Computed values

In$_{2}$SnO$_{5}$ in Cmcm, #63; PBEsol; bulk modulus 150 GPa
TlSiO$_{3}$ in P$\bar{3}$1m, #162; PBEsol; bulk modulus 97 GPa